Within ωB97X-D3(BJ), gaseous AlCl3(CO)⁺ (doublet, cation of: carbonyltrichloroaluminium) is found to have a θ_max(Cl–Al–Cl) of 132 deg.